Simulation summary

| crystal | symmetry | measured | functional | remark | result |
|---|---|---|---|---|---|
| AgCuZn4 | C2/m | - | PET-OMat-S (machine-learned potential) | - | volume 14.6 A^3/atom |
| SnGe₅Pb₂ | Cmm2, No. 35 | - | DFT-r2SCAN | - | heat of formation 0.18 eV/atom |
| CaF2 | Pnma | CaF2 (Fm-3m): band gap = 12.0 eV (approximate value) | DFT-HSE06 | - | theoretical E_gap 10.02 eV |
| CdZrZnSn | Pmmm | - | PET-MAD-S 1.6 (machine-learned potential) | without LO-TO splitting | top zone-centre optical mode 207 cm-1 |